Simulation summary

1. amorphous InGaO_x (In/Ga = 1/5), Ga atom (bonded to 5 O; 2.55 Å from the defect) at an O vacancy (charge +2; the missing O was bonded to 1 In and 2 Ga; nearest metals In at 2.3 Å, Ga at 2.5 Å, Ga at 2.9 Å, Ga at 3.1 Å and Ga at 3.3 Å): r²SCAN (remark: not checked against measurements; a learned potential made the glass; includes a lasting rearrangement of the glass; without the cell's charged background, about 0.2 eV higher per unit of positive charge; with the core hole its sign may differ) initial-state chemical shift of the Ga 1s binding energy from its mean in the defect-free film 0.46 eV, Ga 1s binding energy shift in the initial-state approximation, relative to the same atom without the defect -0.31 eV
2. amorphous InGaO_x (In/Ga = 2/1), Ga atom (bonded to 6 O; 3.67 Å from the defect) at an O vacancy holding one H (charge -1; as H on metal; the missing O was bonded to 2 In and 2 Ga; nearest metals In at 1.9 Å, Ga at 1.9 Å, Ga at 2.1 Å, In at 2.6 Å and Ga at 3.5 Å): r²SCAN (remark: not checked against measurements; a learned potential made the glass; metals trap two of the electrons, and in HSE06 such forms are almost never as stable as charge +1; without the cell's charged background, about 0.2 eV higher per unit of positive charge; with the core hole its sign may differ) initial-state chemical shift of the Ga 1s binding energy from its mean in the defect-free film -0.31 eV, Ga 1s binding energy shift in the initial-state approximation, relative to the same atom without the defect 0.00 eV